Computed values

formula, space group, method, remark, result
CaRhIrO6, P-31c, DFT (r2SCAN), -, average spin moment m_s per Rh site including the moments it induces 1.12 μ_B; average spin moment m_s per Ir site including the moments it induces 2.2 μ_B
Ba2Y2CuPtO8, Pnma, r2SCAN+U, -, average spin moment m_s per Cu site including the moments it induces 1 μ_B
Ba2Fe2O5, P4/mmm, DFT (r2SCAN), -, average spin moment m_s per Fe site including the moments it induces 4.58 μ_B
LaFeC2, Amm2, DFT (r2SCAN), "With all its spins parallel, the crystal lies 116 meV per spin above this order in r2SCAN, which is far more than in the model. So its spins don't follow the model, and none of these values can be relied on", average spin moment m_s per Fe site including the moments it induces 1.86 μ_B